Within transition-state theory on ωB97M-V//r2SCAN+rVV10, the reaction O-H* + MoO2Cl2 → O-MoO2Cl* + HCl at a full inhibitor layer of CF3COOH (bound by CF3COOH + OH* → C2O2F3* + H2O; 3.4 per nm²), less one molecule per cell, on amorphous SiO2 with 4.1 OH per 100 Å² of surface (in-plane cell area 1.45 nm², pressure of the gas 10 Pa) (remark: not checked against measurements; one patch of a glass that a learned potential made; the slab has a lower form; with estimated vibrations) is found to have a log10 of the net turnover frequency in s⁻¹ at 250 °C, neglecting competing reactions of -4.1, a log10 of the net turnover frequency in s⁻¹ at 400 °C, neglecting competing reactions of -3.4 and a log10 of the net turnover frequency in s⁻¹ at 550 °C, neglecting competing reactions of -3.0.
The reaction HfCl4 → HfCl3* + Cl* at a full inhibitor layer of diethyl sulfide (bound by Et2S → C2H5S* + C2H5*; 2.5 per nm²) on bare (0001) face of ruthenium (in-plane cell area 1.57 nm², pressure of the gas 10 Pa) was studied in transition-state theory on rev-vdW-DF2//r2SCAN+rVV10 (remark: not checked against measurements; the inhibitors move aside, over an unknown barrier; the product can fall back, so it assumes a further step that takes 1 s; with estimated vibrations), where its log10 of the net turnover frequency in s⁻¹ at 150 °C, neglecting competing reactions equals -8.4, its log10 of the net turnover frequency in s⁻¹ at 250 °C, neglecting competing reactions equals -7.4 and its log10 of the net turnover frequency in s⁻¹ at 350 °C, neglecting competing reactions equals -8.2.
The reaction HfI4 → HfI3* + I* on amorphous HfO2 with 6.7 OH per 100 Å² of surface (in-plane cell area 1.19 nm², pressure of the gas 10 Pa) was studied in transition-state theory on optB88-vdW//r2SCAN+rVV10 (remark: r2SCAN+rVV10 missed its lab check on sticking probabilities; one patch of a glass that a learned potential made; the product can fall back, so it assumes a further step that takes 1 s), where its log10 of the net turnover frequency in s⁻¹ at 150 °C, neglecting competing reactions equals -4.7, its log10 of the net turnover frequency in s⁻¹ at 250 °C, neglecting competing reactions equals -3.9, its log10 of the net turnover frequency in s⁻¹ at 350 °C, neglecting competing reactions equals -3.4 and its log10 of the net turnover frequency in s⁻¹ at 450 °C, neglecting competing reactions equals -3.0.
The reaction C3H7O* + H2 → iPrOH + H* at a full inhibitor layer of isopropanol (bound by iPrOH + OH* → C3H7O* + H2O; 3.6 per nm²) on amorphous Al2O3 with 7.2 OH per 100 Å² of surface (in-plane cell area 1.11 nm², pressure of the gas 10 Pa) was studied in transition-state theory on optB88-vdW//r2SCAN+rVV10 (remark: r2SCAN+rVV10 missed its lab check on layers' densities and losses; one patch of a glass that a learned potential made; the slab has a lower form), where its log10 of the net turnover frequency in s⁻¹ at 150 °C, neglecting competing reactions equals -22.7, its log10 of the net turnover frequency in s⁻¹ at 250 °C, neglecting competing reactions equals -16.9, its log10 of the net turnover frequency in s⁻¹ at 350 °C, neglecting competing reactions equals -13.0 and its log10 of the net turnover frequency in s⁻¹ at 450 °C, neglecting competing reactions equals -10.2.
Within transition-state theory on HSE06-D3(BJ)//r2SCAN+rVV10, the reaction [C2F3O2]* + Hf(NMe2)4 → NMe2* + [C2F3O2]Hf(NMe2)3 (Hf(NMe2)4 = tetrakis(dimethylamido)hafnium) at a full inhibitor layer of CF3COOH (bound by CF3COOH + NH2* → C2O2F3* + NH3; 3.4 per nm²) on NH2/NH-terminated amorphous Si3N4 (4.3 NH2/nm², 4.3 NH/nm²) (in-plane cell area 1.16 nm², pressure of the gas 10 Pa) (remark: not checked against measurements; an unconfirmed saddle; its edge-sharing tetrahedra may be unusually reactive; one patch of a glass that a learned potential made; the slab has a lower form; with estimated vibrations) is found to have a log10 of the net turnover frequency in s⁻¹ at 150 °C, neglecting competing reactions of -34.4, a log10 of the net turnover frequency in s⁻¹ at 250 °C, neglecting competing reactions of -29.0 and a log10 of the net turnover frequency in s⁻¹ at 350 °C, neglecting competing reactions of -25.3.
Within transition-state theory on r2SCAN+rVV10, the reaction HfCp(NMe2)3 → C11H22HfN3* + H* (by C-H scission; HfCp(NMe2)3 = (cyclopentadienyl)tris(dimethylamido)hafnium) at a full inhibitor layer of butyl(dimethylamino)dimethylsilane (bound by SiMe2(nBu)(NMe2) → SiC8H20N* + ½ H2; 2.0 per nm²) on bare (110) face of tungsten (in-plane cell area 1.48 nm², pressure of the gas 10 Pa) (remark: not checked against measurements; a product has no bond to the surface, and might desorb; assumes that the H is carried off; with estimated vibrations) is found to have a log10 of the net turnover frequency in s⁻¹ at 150 °C, neglecting competing reactions of -13.4, a log10 of the net turnover frequency in s⁻¹ at 250 °C, neglecting competing reactions of -12.2 and a log10 of the net turnover frequency in s⁻¹ at 350 °C, neglecting competing reactions of -11.4.